First-principles data

Crystal  System  Method  Remark  ¹¹⁵In Fermi contact hyperfine coupling [MHz]  Principal value of A(¹¹⁵In) with the smallest magnitude [MHz]  Principal ¹¹⁵In hyperfine coupling constant of intermediate magnitude [MHz]  A_max(¹¹⁵In) (hyperfine principal value of largest magnitude) [MHz]
amorphous phase of In-Ga-Zn-O with 3:1:1 cation stoichiometry  In atom (neighbours O at 2.06, 2.07, 2.12, 2.12 and 2.40 Å; nearest metal Ga at 3.17 Å; 3.98 Å from the defect) at an O vacancy with one H 2.4 Å away (charge 0; as H on metal; the missing O was bonded to 3 In and 1 Ga; the metals nearest to the vacant site are Ga at 1.6 Å, In at 2.3 Å, In at 2.5 Å, In at 3.6 Å and Ga at 3.8 Å)  HSE06 on r2SCAN geometries  not checked against measurements; a learned potential made the glass; it may ionize in a larger cell; this method's Ga and In couplings were 30 to 70% too small in two measured radicals; the isotropic part lacks core polarization; this form is never the stable one in HSE06  141  137  137  148
amorphous phase of In-Ga-Zn-O with 1:3:6 cation stoichiometry  In atom (neighbours O at 2.06, 2.09, 2.14, 2.16 and 2.33 Å; nearest metal In at 3.23 Å; 7.03 Å from the defect) at an O vacancy holding one H (charge 0; as H on metal; the missing O was bonded to 2 Ga and 1 Zn; nearest metals Ga at 1.7 Å, Zn at 2.0 Å, Ga at 2.3 Å, Zn at 3.2 Å and Ga at 3.3 Å)  r²SCAN  not checked against measurements; a learned potential made the glass; this method's Ga and In couplings were 30 to 70% too small in two measured radicals; the isotropic part lacks core polarization; this form is never the stable one in HSE06  78.3  75.9  76.1  82.8
amorphous In-Ga oxide (In:Ga = 1:5)  In atom (neighbours O at 2.16, 2.17, 2.22 and 2.23 Å; nearest metal Ga at 3.14 Å; 4.79 Å from the defect) with the most spin in its sphere at an O vacancy holding one H (charge 0; as H on metal; the missing O was bonded to 1 In and 2 Ga; nearest metals Ga at 1.9 Å, In at 2.2 Å, Ga at 2.3 Å, Ga at 3.1 Å and Ga at 3.5 Å)  HSE06 on r2SCAN geometries  not checked against measurements; a learned potential made the glass; this method's Ga and In couplings were 30 to 70% too small in two measured radicals; the isotropic part lacks core polarization; this form is never the stable one in HSE06  3884  3803  3804  4044
amorphous InGaZnO4 cooled from the melt at 3 K/ps  In atom (neighbours O at 2.06, 2.14, 2.17, 2.25, 2.27 and 2.37 Å; nearest metal Zn at 2.96 Å; 5.86 Å from the defect) at an O vacancy holding one H (charge 0; as H on metal; the missing O was bonded to 3 Ga; nearest metals Ga at 1.7 Å, Ga at 1.9 Å, Ga at 2.2 Å, Ga at 3.0 Å and Zn at 3.4 Å)  LAK on r2SCAN geometries  not checked against measurements; a learned potential made the glass; the isotropic part lacks core polarization; this form is never the stable one in HSE06  36.8  33.4  33.8  43.1
amorphous In-Ga oxide (In:Ga = 1:2)  In atom (neighbours O at 2.12, 2.14, 2.15, 2.15 and 2.18 Å; nearest metal Ga at 2.99 Å; 4.32 Å from the defect) at an O vacancy holding one H (charge 0; as H on metal; the missing O was bonded to 1 In and 2 Ga; nearest metals Ga at 1.8 Å, In at 2.2 Å, Ga at 2.3 Å, Ga at 3.3 Å and Ga at 3.7 Å)  LAK on r2SCAN geometries  not checked against measurements; a learned potential made the glass; the isotropic part lacks core polarization; this form is never the stable one in HSE06  161  157  157  170